Simulation summary

Ti2ZrPb3O9 (Cm), V(Zr) center, growth conditions most conducive to defect formation / r2SCAN with HSE06 band edges (remark: further charges may be stable) / formation energy with Fermi level at valence band top (charge +1): 4.12 eV / formation energy with Fermi level at valence band top (charge 0): 4.31 eV / formation energy with Fermi level at valence band top (charge -1): 5.01 eV / formation energy with Fermi level at valence band top (charge -2): 5.98 eV / formation energy with Fermi level at valence band top (charge -4): 6.71 eV
AlCdSbS (R3m), In(Cd) center, growth conditions most conducive to defect formation / r2SCAN+rVV10 with HSE06 band edges (remark: further charges may be stable) / formation energy with Fermi level at valence band top (charge +1): 0.23 eV / formation energy with Fermi level at valence band top (charge -1): 2.22 eV
(010) CuZnO3H3Cl surface (P2_1/m), top layer half a plane of H, then half a plane of O, half a plane of Cu, half a plane of O, half a plane of H and ZnOHCl, from the bulk band edges / HSE / ionization energy: 7.23 eV
aluminum nitride (AlN), Pt(i) center, growth conditions most conducive to defect formation / r2SCAN with HSE06 band edges (remark: further charges may be stable) / formation energy with Fermi level at valence band top (charge +4): 3.17 eV / formation energy with Fermi level at valence band top (charge +3): 3.73 eV / formation energy with Fermi level at valence band top (charge +2): 5.09 eV / formation energy with Fermi level at valence band top (charge +1): 6.55 eV / formation energy with Fermi level at valence band top (charge 0): 8.37 eV / formation energy with Fermi level at valence band top (charge -1): 13.18 eV
Cd4SeS3 (R3m), vanadium substituting for cadmium, Wyckoff position 3a (0, 0, 0) / HSE / transition level above valence band (+1/0): 1.40 eV / transition level below conduction band (+1/0): 0.32 eV
Al3GaSb4 (P-43m), V(Al) center / r2SCAN+rVV10 with HSE06 band edges / emission width at 300 K (hole capture at charge -2): 0.17 eV
BaMgAsF (P4/nmm), Al on Mg's site / HSE / transition level above valence band (+1/0): 2.17 eV / transition level below conduction band (+1/0): 0.03 eV
wurtzite ZnO (P63mc), Al on Zn's site next to Si on Zn's site / HSE / binding energy (positive if they attract) (Fermi level at the valence band's top): -1.16 eV / binding energy (positive if they attract) (Fermi level at mid-gap): -1.16 eV / binding energy (positive if they attract) (Fermi level at the conduction band's bottom): -1.16 eV / binding energy (positive if they attract) (between neutral defects): -1.16 eV
YNbxTa1−xO4 (x = 0.35) (C2/c), randomly mixed alloy / r²SCAN / volume: 12.3 Å³ per atom
BaP8 (P-1), C(P) center, 2i site, fractional coordinates 0.1, 0.73, 0.96, growth regime where this defect forms most readily / r2SCAN with HSE06 band edges / formation energy with Fermi level at valence band top (charge +1): 1.73 eV / formation energy with Fermi level at valence band top (charge 0): 1.84 eV / formation energy with Fermi level at valence band top (charge -1): 2.40 eV
(100) Sr3Ba2Sb4 surface (P2_1/c), top layer Sb, then Ba, from the bulk band edges / HSE / ionization energy: 4.62 eV
WTe2 (P-6m2) / r2SCAN+rVV10 / layer electron affinity: 3.69 eV / layer thickness between outermost nuclei: 3.60 Å / layer strain when freed: 0.0 % / layer spacing in the crystal: 7.84 Å / shortest contact between layers: 4.24 Å